With PBE, we obtain for rhombohedral PbSnSeTe (11-20) [R3m] (8.8 Å film) (remark: doubtful: it includes the strain energy of another functional's geometry) a surface energy σ of 0.21 J m-2.
With LDA, we obtain for the (100) surface of Ag2Se [P212121] (4.5 Å film) (remark: doubtful: it includes the strain energy of another functional's geometry) a surface energy σ of 0.57 J m-2.
Calculations on rock salt yttrium antimonide (001) [Fm-3m] (18.6 Å film) with PET-OMAD-S (machine-learned potential) yield a surface energy σ of 0.62 J m-2.
With RPBE, we obtain for the (100) surface of WVO4 [Cmmm] (13.3 Å film) (remark: doubtful: it includes the strain energy of another functional's geometry) a surface energy σ of 0.67 J m-2.
Calculations on the (11-20) surface of CoFe [R-3m] (7.6 Å film) with PET-OMat-S (machine-learned potential) yield a surface energy σ of 2.44 J m-2.
With PBEsol, we obtain for rhombohedral ferric oxide (0001) [R-3c] (6.6 Å film) (remark: doubtful) a surface energy σ of 1.34 J m-2. In experiments on Fe2O3 (haematite, R-3c), the mean surface energy is 1.357 J/m² (surface free energy in vacuo).
Calculations on tetragonal niobium arsenide (110) [I41md] (6.1 Å film) with optB88-vdW (remark: doubtful: it includes the strain energy of another functional's geometry) yield a surface energy σ of 1.91 J m-2.
With PBEsol, we obtain for monoclinic Li3Ga2AlO6 (010) [C2/m] (13.0 Å film) a surface energy σ of 1.72 J m-2.
With PET-OMAD-S (machine-learned potential), we obtain for cubic MgAg2Al (110) [Fm-3m] (9.2 Å film) a surface energy σ of 0.87 J m-2.
With EAM (force field), we obtain for orthorhombic Co3Ag (100) [Pmmn] (4.1 Å film) a surface energy σ of 1.46 J m-2.
Calculations on rhombohedral CuAl (11-20) [R-3m] (4.1 Å film) with PBEsol yield a surface energy σ of 1.48 J m-2.
Calculations on the (111) surface of Cu [Fm-3m] (4.1 Å film) with PBEsol yield a surface energy σ of 1.59 J m-2. As measured, Cu (Fm-3m) has a mean surface energy of 1.73 J/m² (at high temperature, zero creep).
With PBEsol, we obtain for trigonal YSc2N3 (10-10) [P-3m1] (5.6 Å film) a surface energy σ of 3.14 J m-2.
Calculations on orthorhombic Ga2AlAs3 (010) [Imm2] (6.0 Å film) with PET-OMAD-S+D3(BJ) (machine-learned potential) yield a surface energy σ of 0.93 J m-2.
Calculations on trigonal GaAl2P3 (11-20) [P3m1] (3.9 Å film) with MS2 (remark: doubtful: it includes the strain energy of another functional's geometry) yield a surface energy σ of 0.81 J m-2.
Calculations on orthorhombic TiTa2NbO8 (010) [Imm2] (6.9 Å film) with r2SCAN (remark: doubtful: it includes the strain energy of another functional's geometry) yield a surface energy σ of 0.92 J m-2.